Simulation summary

low-density amorphous InGaZnO$_{4}$ (5.24 g/cm³), In atom (bonded to 5 O; 2.79 Å from the defect) at interstitial H (charge -1; as H on metal; nearest metals In at 1.8 Å, In at 2.8 Å, Ga at 3.0 Å, Zn at 3.2 Å and In at 3.3 Å) by LAK on r2SCAN geometries (remark: such values missed their lab check, which had only other elements; a learned potential made the glass; usually not the lowest form at this charge; includes a lasting rearrangement of the glass) => ¹¹⁵In quadrupolar coupling constant C_Q 221 MHz